First-principles data

Ba2ZnSi [Amm2] by r2SCAN → near-Fermi-level density of states (DOS, window half-width ≈ 0.2 eV) 0.535 states/eV per atom, ⟨vF⟩ 1.717 10⁵ m/s
Ba2CuAu [R3m] by PET-OMat-S (machine-learned potential) → lowest ω_opt(Γ) (< 0 if imaginary) 50.31 1/cm